Co₂FeB(001) surface in Pnma; r²SCAN; vacuum work function: 4.57 eV
Al₃Pd₂Sm in P6/mmm; r²SCAN; shear modulus: 68 GPa; Young's modulus: 172 GPa
TaHfLuN₄ in P2₁/c; TASK; calculated band gap: 0.86 eV
GaSmN in P4/nmm; r²SCAN (remark: 4f moments left out); net magnetization: 0.00 μ_B/atom
Al₂ZnCuLiS₅ in C222₁; HSE; mean atomic volume: 19.3 Å³/atom
MgZr12C8O8 in R-3m; r²SCAN; theoretical density: 5.78 g/cc; formation energy ΔEcp relative to the most competing phases: 121 meV/atom; E_coh: 7.32 eV atom⁻¹; DOS at EF: 0.09 per eV per atom
Ca2ErTaO6 in R3, (11-20) surface; r²SCAN (remark: a learned potential puts a cut that couldn't be used 0.35 J/m² lower; 4f levels left out); electron affinity at the semilocal level: 1.58 eV; semilocal ionisation potential IP = E_vac − EV: 6.81 eV
Hf₃₅Al₁₂N₂₅ in C2/m; r²SCAN; bulk elastic modulus: 201 GPa
PbBaS₂ in R3̄m; HSE; calculated Eg (direct): 2.55 eV
Ti2V5W2Cd5 in P4/mmm; r²SCAN; area-averaged γ of the equilibrium crystal shape (ECS): 1.09 J m⁻²; area fraction of the dominant facet family in the Wulff shape: 56 %; flatness of the Wulff construction: 2.49; Wulff shape elongation: 1; sphericity of the equilibrium crystal shape: 0.78; 5 nm particle formation energy: 0.166 eV atom⁻¹
TaLiO₃(011) surface in Pnma; r²SCAN; specific surface energy: 0.75 J m⁻²
Hf2CN in P63/mmc, (10-11) surface; r²SCAN; specific surface energy: 2.37 J m⁻²